Computed values

formula	symmetry	functional	result
Co₂PdBe₂	I4/mmm	r²SCAN	mean atomic volume 10.2 Å^3/atom
PaCI	C2/m	HSE	computed bandgap 0.00 eV
Cs₂PbSn	Cc	r²SCAN+rVV10	mean atomic volume 47.8 Å^3/atom
KMnH3	P63/mmc	r²SCAN+rVV10	largest site-resolved magnetic moment 3.59 μB; saturation magnetisation μ_0M_s 0.00 T; energy by which FM order is favored over the best competing order -134 meV per magnetic atom
MnRuO₄	Cmmm	r²SCAN+U	enthalpy of formation -1.56 eV atom⁻¹
LiMg₂AlTe₄	Pc	HSEsol	computed direct gap E_g^dir 3.05 eV; density ρ 3.96 g/cm³
LiCuSbO4	C2/c	r²SCAN+D4	enthalpy of formation -1.47 eV atom⁻¹
Sc₂MnCo	Fm-3m	r²SCAN	net magnetization 1.01 μ_B/atom
ScAuZn	Cmcm	r²SCAN	net magnetization 0.00 μ_B/atom
Cs₂NaVI₆	C2/m	r²SCAN+rVV10	mean atomic volume 40.6 Å^3/atom
Cs₄Sb₂I₃Cl₉	P4/nmm	HSEsol	computed direct gap E_g^dir 0.77 eV; computed energy gap including spin-orbit interaction 0.75 eV; density ρ 3.82 g/cm³; E_hull (compound itself excluded from the hull) 32 meV/atom
Hf₄Nb₂N₅	R-3m	r²SCAN	shear modulus G 90 GPa; Young's modulus E 242 GPa
MnIr₂S₄	Fd-3m	r²SCAN	mean atomic volume 18.2 Å^3/atom
Ba₂Pd₄GaSn	Pmm2	GGA-PBEsol	net magnetization 0.00 μ_B/atom
MnCO₃·2H₂O	C2/c	r²SCAN+U+rVV10	largest site-resolved magnetic moment 4.27 μB; saturation magnetisation μ_0M_s 0.00 T; energy by which FM order is favored over the best competing order -5 meV per magnetic atom
La₆NiSn₂	Immm	r²SCAN	density ρ 6.49 g/cm³; E_hull (compound itself excluded from the hull) 87 meV/atom; cohesive energy (E_coh) 4.34 eV atom⁻¹; N(E_F) 1.03 per eV per atom